Compound, Space group, System, Method, Remark, γ_surf [J/m²]
MnFe14Si, "Cmmm, no. 65", (010) facet, r²SCAN, -, 2.38
BaMn2Fe4O11, "P6_3/mmc, no. 194", (0001) facet, r2SCAN+U, -, 1.20
TiPdAu2, Pmmn, (100) surface, r²SCAN, -, 1.40
Sr3(BO3)2 (strontium orthoborate), "R-3c, no. 167", (10-14) facet, r²SCAN, -, 0.75
ZrCoP, Pnma, "(101) surface, no spin", r2SCAN+rVV10, -, 2.34
Ag2BiCuO4, "P1, no. 1", (111) facet, r²SCAN, -, 0.69
Y6Bi17CoO36, "P1, no. 1", (210) facet, r²SCAN, -, 0.44
AuCu3-type NdPt3, -, (221) facet, r²SCAN, -, 1.34
Cu2BeGeS4, I-42m, (110) surface, r²SCAN, -, 0.65
NbNiSi, "Pnma, no. 62", "(112) facet, no spin", r2SCAN+rVV10, -, 2.76
Mg15CdGa8P8N32, P1, (100) surface, r²SCAN, -, 1.44
BaSrGdBiO6, "P2_1, no. 4", (100) facet, r2SCAN+rVV10, -, 1.27
MgHg4O5, P3m1, (01-11) surface, r2SCAN+rVV10, perhaps lowered by a distortion, 0.77
Zn2Sn2As3P, C2, (100) surface, r2SCAN+rVV10, may be polar, 1.09
Ni5InAl2, "Cmmm, no. 65", "(111) facet, no spin", r²SCAN, -, 1.79
Ti6AlSb, Pm-3, (221) surface, r²SCAN, -, 1.80
Ti3B2, P4/mbm, (001) surface, GGA-PBEsol, -, 2.83
perovskite DyRhO3, -, (110) facet, r²SCAN, -, 2.07
PtC8S4F12, "P2_1/c, no. 14", (10-2) facet, r2SCAN+D4, -, 0.08
MgGaAlSe4, "I-4, no. 82", (121) facet, r²SCAN, -, 0.59
La5GaSn2, I4/mcm, (101) surface, r²SCAN, perhaps lowered by a distortion, 0.77
HfCrCo, "Amm2, no. 38", (001) facet, r²SCAN, -, 2.19
pyrochlore yttrium dititanate, "Fd-3m, no. 227", (331) facet, r2SCAN+rVV10, -, 1.52
CaYAlO4 (CALYO), "I4mm, no. 107", (001) facet, r²SCAN, may be polar, 1.59
Rh6AuIn5, "Cmmm, no. 65", (010) facet, r²SCAN, -, 1.44
La4TeS3, "R-3m, no. 166", (01-15) facet, r²SCAN, -, 0.78
ScZr2N3, Immm, (105) surface, r²SCAN, -, 1.97
Gd3GaO, Pm-3m, (110) surface, r2SCAN+rVV10, -, 1.27
CdZn2Te3, "Cc, no. 9", (010) facet, r²SCAN, -, 0.29
TiNiGe, "Pnma, no. 62", "(112) facet, no spin", r²SCAN, -, 2.04
Pb4SnTe5, R-3m, (10-17) surface, r2SCAN+rVV10, -, 0.38
La(CN2)F, "Cmcm, no. 63", (100) facet, r2SCAN+rVV10, -, 0.92